[SevenNet-l3i5+D3(BJ) (machine-learned potential)] rhombohedral ordered In0.6Al0.4As in R3m, under 4 GPa (remark: without LO-TO splitting): top optical phonon = 365 cm⁻¹
[r2SCAN] tetragonal ordered Hf0.5Zr0.5WGe in I4mm, using the HfZrV2Ge2 cell parameters (remark: without LO-TO splitting): top optical phonon = 282 cm⁻¹
[PBEsol] PtAl4 in I4/mmm (remark: without LO-TO splitting): top optical phonon = 331 cm⁻¹
[PBEsol] cubic LuCu4In in F-43m (remark: without LO-TO splitting): top optical phonon = 290 cm⁻¹
[PET-OMat-S (machine-learned potential)] HfPdCuGe2 in I-4m2 (remark: without LO-TO splitting): top optical phonon = 302 cm⁻¹
[PBEsol] rhombohedral cesium hexafluoroarsenate in R-3m (remark: without LO-TO splitting): top optical phonon = 669 cm⁻¹
[PBEsol] MgAl2HfO6 in R3, on the lattice of MgGa2HfO6 (remark: without LO-TO splitting): top optical phonon = 636 cm⁻¹
[PBEsol] cubic cadmium gallate in Fd-3m, using the ZnGa2O4 cell parameters (remark: without LO-TO splitting): top optical phonon = 791 cm⁻¹
[PBEsol] monoclinic ordered In0.5GaAl0.5NAs in Pm (remark: without LO-TO splitting): top optical phonon = 559 cm⁻¹
[r2SCAN] tetragonal Ag2AlBS4 in I-4, -0.75% equibiaxial strain in (001) (remark: without LO-TO splitting): top optical phonon = 605 cm⁻¹
[PBEsol] monoclinic tin dioxide in P21 (remark: without LO-TO splitting): top optical phonon = 892 cm⁻¹ [measured: SnO2 (rutile, P42/mnm): highest zone-centre phonon = 782 cm⁻¹ (single crystal, B2g, Raman active)]
[PBEsol] Ca3AgIn2 in P4/mmm (remark: without LO-TO splitting): top optical phonon = 178 cm⁻¹